Simulation summary

r2SCAN with semicore states predicts that an O atom (bonded to 2 In and 1 Ga at 1.83 to 2.13 Å) in amorphous InGaZnO4 quenched at 270 K/ps (undefected host, quenched structure no. 1) (remark: such values missed their lab check; a learned potential made the glass; the sign means little, as η is near 1) has a ¹⁷O quadrupole coupling constant (C_Q) of -4.65 MHz.